Within hybrid DFT (HSE06), monoclinic ordered Rb0.5Li1.5Te [C2/m, monoclinic] is found to have a calculated band gap of 3.21 eV. Cu15Ta3Nb2S20 [P-42m] was studied in hybrid DFT (HSE06), where its calculated band gap equals 2.69 eV. Within hybrid DFT (HSE06), Cd4SiSe6 [Cc] is found to have a calculated band gap of 1.79 eV. Experiment gives Cd4SiSe6 (Cc) a band gap of 1.74 eV (single crystal, direct, photocurrent quantum yield spectra). Within hybrid DFT (HSE06), monoclinic NpTaO5 [C2/c, monoclinic] is found to have a calculated band gap of 3.34 eV.